Simulation summary

[DFT-HSE06] 2H-NbLiS2 (11-20) surface, 8.3 Å thick layer: calculated bandgap energy = 0.65 eV
[vdW-DF-cx] CrSiTe3 (R-3), sheet, 2 layers: magnetic moment per atom = 0.60 μ_B/atom
[MACE-MPA-0 (machine-learned potential)] GeSi2N4 (Cc, No. 9), neutral antisite Si on the Ge sublattice, vs. pure elements, 28 atoms/cell: energy of formation = -2.49 eV
[DFT-PBEsol] Pt3S2Se4 (C2/m) (remark: without LO-TO splitting): highest-frequency Γ mode without LO–TO splitting = 312 cm-1
[PBE+D3(BJ)] Pt3Zr2S2Se8 (P-3m1, No. 164), Cl at the S position, sublattice concentration 1/6: electronic DOS in a window of about ±0.4 eV centered on the Fermi energy = 0.211 states/eV per atom
[DFT-PBEsol] SiGe (P21, No. 4), Sb at the Si position (site 7 of 8), sublattice concentration 1/16 (remark: doubtful: it includes the strain energy of another functional's geometry): substitution energy = 0.80 eV
[DFT-PBE] SnGePBr, freestanding sheet: E_vac − E_VBM = 5.17 eV
[PET-MAD-S 1.6 (machine-learned potential)] indium gallium telluride (InGa3Te4) (I-42m, No. 121): average volume per atom = 30.1 Å^3/atom
[revPBE+D3(BJ)] CaC2-type lutetium dicarbide (100) surface (I4/mmm, No. 139), 8.8 Å thick layer (remark: doubtful: it includes the strain energy of another functional's geometry): surface energy γ = 1.79 J m⁻²
[DFT-PBE] o-hafnium dioxide (100) surface (Pca21, No. 29), 10.4 Å thick layer (remark: doubtful: it includes the strain energy of another functional's geometry): surface energy γ = 1.28 J m⁻²
[DFT (LDA)] monoclinic zirconium oxide (010) surface (P21/c, No. 14), 7.8 Å thick layer: E_vac − E_VBM = 3.90 eV
[DFT (LDA)] Y2ClF (11-20) surface (R3m, No. 160), 3.7 Å thick layer: calculated bandgap energy = 0.00 eV